initially bare Mo(211), after adsorbing 2.1 S per nm², 0.97 nm² cell by r2SCAN+rVV10 (remark: from a provisional projection; r2SCAN+rVV10's magnetism here may be an artefact) → mean ICOHP for S-Mo pairs where the added S binds to 4 Mo -2.41 eV, mean sulfur–molybdenum bond order (ICOBI) for added sulfur bound to 4 Mo 0.38